DFT results

## C2 N4 Nb1 Ti5 [P3m1], neutral nitrogen-site vacancy (site 1 of 4), pure-element reservoirs, 48-atom supercell
r2SCAN+D3(BJ)-ATM results
formation energy E_f: 2.38 eV

## As2 Se3 Si1 Y6 [C2/m], neutral selenium-site vacancy (site 2 of 2), pure-element reservoirs, 36-atom supercell
r2SCAN+SOC results
remark: doubtful: it includes the strain energy of another functional's geometry
formation energy E_f: 4.74 eV